Calculated properties

hexagonal GaN, N-site P next to Ga-site Ca (P_N–Ca_Ga), total magnetic moment 0 μB for q = +1 and 1 μB for q = 0, metastable configuration at q = +1; DD-r2SCAN (remark: it has rearranged away from the named sites; one vibration describes it poorly; from an extrapolated curve; such values missed their lab check); Huang Rhys factor (charge +1, from the geometry of charge 0): 32
the aqueous reaction HOCl + Ge(SiH3)4 → HCl + Ge(SiH3)3(OSiH3), undissociated molecules at 1 mol/L in pure water, no explicit solvent; ωB97M-V/C-PCM//B3LYP-D4 (remark: checked against only a few measurements); Gibbs energy of reaction at 25 °C: -316.9 kJ/mol
bare α-Al2O3(1-102), ordered monolayer of the carboxylic acid C7H6O2 (R-COOH → RCOO* + H*, R = phenyl, H* on a surface anion), 4.11 molecules per nm², 2 per cell; rev-vdW-DF2 (remark: this kind of calculation missed its lab check; such changes were mostly too negative); change in work function on coating (the step in the vacuum level, with no band bending): -2.00 eV
W [Im-3m], Nb on W's site next to a vacancy of W, in the lowest form on its migration path; r²SCAN (remark: the same calculation in PBEsol missed its lab check); relaxation volume: -3.7 Å³